At the r2SCAN+rVV10 level, HfInScSe<sub>4</sub> (space group P2<sub>1</sub>/m, No. 11) shows a density ρ of 6.05 g/cm3 and an E<sub>coh</sub> per atom of 4.90 eV per atom.

According to r²SCAN, Y3O (space group P6322) has a density ρ of 5.02 g/cm3, a formation energy with respect to competing phases of 94 meV/atom, an E<sub>coh</sub> per atom of 5.32 eV per atom and a density of states at the Fermi energy of 0.86 per eV per atom.

According to r2SCAN+rVV10, In<sub>4</sub>S<sub>3</sub> (space group Pnnm, No. 58) has a density ρ of 5.20 g/cm3, a formation energy with respect to competing phases of 21 meV/atom and an E<sub>coh</sub> per atom of 3.40 eV per atom.

At the r²SCAN level, ThAl4C4 (space group P-3m1) shows a density ρ of 5.44 g/cm3, a formation energy with respect to competing phases of 83 meV/atom and an E<sub>coh</sub> per atom of 5.90 eV per atom.

According to r²SCAN, Mg<sub>5</sub>O<sub>9</sub>Zn<sub>4</sub> (space group C2/m, No. 12) has a density ρ of 5.13 g/cm3, a formation energy with respect to competing phases of 44 meV/atom and an E<sub>coh</sub> per atom of 4.56 eV per atom.

At the r2SCAN+rVV10 level, Rb2SrCa6 (space group P-3m1) shows a density ρ of 1.82 g/cm3, a formation energy with respect to competing phases of 79 meV/atom, an E<sub>coh</sub> per atom of 1.80 eV per atom and a density of states at the Fermi energy of 0.73 per eV per atom.

Measurements on LaNiO3 (rhombohedral, R-3c) find a density of 7.219 g/cm³. According to r²SCAN, LaNiO<sub>3</sub> (space group Pnma, No. 62) has a density ρ of 7.23 g/cm3, a formation energy with respect to competing phases of -65 meV/atom, an E<sub>coh</sub> per atom of 5.91 eV per atom and a density of states at the Fermi energy of 0.11 per eV per atom.

At the r²SCAN level, Pd4AgHg3 (space group P4/mmm) shows a density ρ of 13.77 g/cm3, a formation energy with respect to competing phases of -2 meV/atom and a density of states at the Fermi energy of 0.24 per eV per atom.